Computed values

Formula; Symmetry; Theory; Calculated bandgap [eV]
orthorhombic Zn2InAsN4; #31; mBEEF; 1.3